Calculated properties

r²SCAN+rVV10 gives trigonal B2O6Pb2Sr [No. 147] a formation energy of -2.32 eV per atom.

r2SCAN predicts that monoclinic C3TaZr2 [No. 12] has a formation energy of -0.94 eV per atom.

r2SCAN predicts that Th2Cu5Al5 [Pmmm] has a formation energy of -0.45 eV per atom.

Experimentally, Si3Zr5 (P63/mcm) has a formation enthalpy of -613 kJ/mol. r2SCAN gives tetragonal Si3Zr5 [No. 140] a formation energy of -0.82 eV per atom.